Calculated properties

According to rev-vdW-DF2, the band of the bend of OH bonded to Si (mixed with the Si-O stretch of OH bonded to Si; one mode per cell) at the reacting site after the step O-MoCl4* + H2S → O-MoCl3(SH)* + HCl (earlier: MoCl5 binds at O-H and loses Cl as HCl) on hydroxylated (101) face of α-cristobalite SiO2 with 4.9 OH nm⁻² present as single silanols (1.6 nm² cell) (remark: not checked against measurements; the product may have lower forms) has an IR intensity per cell with the field normal to the surface of 7.2 km/mol.
At the PBEsol level, the band of the C-C stretch of CH bonded to two C and Ru (mixed with the bend of CH bonded to two C and Ru; the higher in wavenumber of 2 such; one mode per cell) at the reacting site after the step Ru(chd)(CO)3 → Ru(chd)(CO)2* + CO (chd = 1,3-cyclohexadiene) on (0001)-oriented β-Si3N4 with 6.0 NH2 and 6.0 NH surface species per nm² (1.5 nm² cell) (remark: not checked against measurements; the product may have lower forms) shows an IR intensity per cell with the field normal to the surface of 3.3 km/mol.
According to r2SCAN+rVV10, the band of the antisymmetric B-H stretch of BH2 bonded to Ge (one mode per cell) at the reacting site after the step BH3(g) → BH2* + H* (at two bonded surface atoms (bare Ge and bare Ge)) on H/Si(110) (H-capped everywhere but the reacting site) (1.3 nm² cell) (remark: not checked against measurements; the product may have lower forms) has an IR intensity per cell with the field normal to the surface of 1.9 km/mol.